Density: theory against experiment

### CaHI (P4/nmm)
| source | value | notes |
|---|---|---|
| lab | 3.76 g/cm³ | PbFCl type |
| lab | 3.65 g/cm³ | PbClF type, 298 K |
| r2SCAN | 3.79 g/cm³ | calculated |
| rev-vdW-DF2 | 4 g/cm³ | calculated |
| HSE06+D3 | 3.85 g/cm³ | calculated |
| optB86b-vdW | 4.01 g/cm³ | calculated |
| vdW-DF-cx | 4.07 g/cm³ | calculated |

### padmaite (BiPdSe)
| source | value | notes |
|---|---|---|
| lab | 9.86 g/cm³ | padmaite, calculated from X-ray cell |
| r2SCAN+rVV10 | 9.67 g/cm³ | calculated |
| PBE | 9.38 g/cm³ | calculated |
| r2SCAN | 9.55 g/cm³ | calculated |
| PBEsol | 9.876 g/cm³ | calculated |

### YbB6 (Pm-3m)
| source | value | notes |
|---|---|---|
| lab | 5.55 g/cm³ | cubic, theoretical density |
| PBE | 5.64 g/cm³ | calculated |
| r2SCAN | 5.69 g/cm³ | calculated |

### YCl3 (C2/m)
| source | value | notes |
|---|---|---|
| lab | 2.67 g/cm³ | - |
| lab | 2.61 g/cm³ | monoclinic, 298 K, X-ray density |
| PBE | 2.25 g/cm³ | calculated |
| r2SCAN+D4 | 2.63 g/cm³ | calculated |
| r2SCAN+rVV10 | 2.71 g/cm³ | calculated |
| PBE+D3(BJ) | 2.706 g/cm³ | calculated |
| r2SCAN+D3(BJ) | 2.707 g/cm³ | calculated |

### β-tungsten oxide (W10O29)
| source | value | notes |
|---|---|---|
| lab | 7.15 g/cm³ | β-tungsten oxide (WO2.9), monoclinic |
| lab | 7.16 g/cm³ | β-tungsten oxide (WO2.9), monoclinic, X-ray |
| r2SCAN | 7.1 g/cm³ | calculated |
| r2SCAN+U | 7.08 g/cm³ | calculated |
| r2SCAN+U+rVV10 | 7.13 g/cm³ | calculated |

### KCu4S3 (P4/mmm)
| source | value | notes |
|---|---|---|
| lab | 4.565 g/cm³ | tetragonal, X-ray density |
| r2SCAN | 4.68 g/cm³ | calculated |
| PBE | 4.53 g/cm³ | calculated |
| HSEsol | 4.77 g/cm³ | calculated |
| r2SCAN+rVV10 | 4.78 g/cm³ | calculated |
| PBEsol | 4.829 g/cm³ | calculated |

### FeCl2 (R-3m)
| source | value | notes |
|---|---|---|
| lab | 3.16 g/cm³ | hexagonal, 298 K |
| r2SCAN+rVV10 | 3.32 g/cm³ | calculated |
| rev-vdW-DF2 | 3.45 g/cm³ | calculated |

### teepleite (Na2[B(OH)4]Cl)
| source | value | notes |
|---|---|---|
| lab | 2.07 g/cm³ | teepleite |
| lab | 2.076 g/cm³ | teepleite |
| r2SCAN+rVV10 | 2.17 g/cm³ | calculated |
| PBEsol | 2.136 g/cm³ | calculated |
| r2SCAN | 2.13 g/cm³ | calculated |
| HSE06 | 2.085 g/cm³ | calculated |

### Ni3Se4 (Fd-3m)
| source | value | notes |
|---|---|---|
| lab | 6.62 g/cm³ | trüstedite, calculated from X-ray cell |
| lab | 6.65 g/cm³ | trüstedtite |
| r2SCAN | 6.64 g/cm³ | calculated |
| r2SCAN+rVV10 | 6.74 g/cm³ | calculated |

### Nb2GaC (P63/mmc)
| source | value | notes |
|---|---|---|
| lab | 7.73 g/cm³ | theoretical density from lattice parameters |
| LDA | 8.041 g/cm³ | calculated |

### Ti3SnC2 (P63/mmc)
| source | value | notes |
|---|---|---|
| lab | 5.95 g/cm³ | theoretical density from lattice parameters |
| LDA | 6.27 g/cm³ | calculated |

### V2CP MAX phase
| source | value | notes |
|---|---|---|
| lab | 5.38 g/cm³ | theoretical density from lattice parameters |
| PBEsol | 5.58 g/cm³ | calculated |
| PBE | 5.41 g/cm³ | calculated |
| r2SCAN+rVV10 | 5.49 g/cm³ | calculated |
| r2SCAN | 5.46 g/cm³ | calculated |